DFT results

When Al5Rh4Ru(101) (space group P4/mmm, No. 123) (film 5.8 angstroms in thickness) is calculated with hybrid DFT (HSE06) (remark: doubtful: it includes the strain energy of another functional's geometry), the γ_surf is 2.9 J/m².
We ran hybrid DFT (HSE06) on Sc2Ge(001) (space group P4/nmm, No. 129) (film 14.8 angstroms in thickness) (remark: doubtful: it includes the strain energy of another functional's geometry) and found that its γ_surf is 1.0 J/m².
We ran HSE12 on Zn2OS(110) (space group I-42d, No. 122) (film 5.2 angstroms in thickness) (remark: doubtful: it includes the strain energy of another functional's geometry) and found that its γ_surf is 0.6 J/m².
When RuMo5Nb6(001) (space group Immm, No. 71) (film 20.3 angstroms in thickness) is calculated with hybrid DFT (HSE06) (remark: doubtful: it includes the strain energy of another functional's geometry), the γ_surf is 3.0 J/m².